DFT results

Ga in place of one Sc atom 0.2 Å below the Al/Sc-terminated Al3Sc(111) surface / rev-vdW-DF2 / h_Ga above the clean-surface top atomic plane: 0.38 Å / deviation of the gallium atom from the regular lattice position: 0.62 Å / d$_{min}$(Ga–Al): 2.90 Å / Bader charge on Ga: -0.31 e / max. host atom displacement: 0.12 Å
Ga in place of one Ni atom 4.4 Å below the Ni-terminated δ-Ni2Si(100) surface, axes b < a < c / rev-vdW-DF2 / h_Ga above the clean-surface top atomic plane: -4.31 Å / deviation of the gallium atom from the regular lattice position: 0.26 Å / d$_{min}$(Ga–Ni): 2.43 Å / d$_{min}$(Ga–Si): 2.55 Å / Bader charge on Ga: 0.40 e / max. host atom displacement: 0.28 Å